Compound, System, Method, Remark, Infrared intensity per cell for polarization perpendicular to the surface [km/mol]
amorphous SiO2 with a surface OH density of 4.1 nm⁻², "band of the symmetric Si-Cl stretch of Cl bonded to Si (one mode per cell) at the reacting site before the step O-H* + O-SiCl3* → (O)2SiCl2* + HCl (earlier: SiCl4 binds at O-H and loses Cl as HCl), 1.5 nm² supercell", rev-vdW-DF2, "not checked against measurements; one small patch, and a learned potential made the glass; less sure, as it couples to atoms that were held", 14